DFT results

GGA-PBEsol run on rhombohedral LuAl2BO6 (space group R32) finished: ρ = 5.966 g/cc, average nearest-neighbor distance = 1.687 angstrom, lattice constant a = 4.885 angstrom, cell parameter along the c axis = 13.56 angstrom, Lu-site bond length averaged over the 3 nearest neighbours = 2.016 angstrom
GGA-PBEsol run on rhombohedral B4AlNAs4 (space group R3m) finished: ρ = 4.844 g/cc, average nearest-neighbor distance = 1.951 angstrom, lattice constant a = 3.331 angstrom, cell parameter along the c axis = 41.10 angstrom, average distance from the As site to its first coordination shell = 2.058 angstrom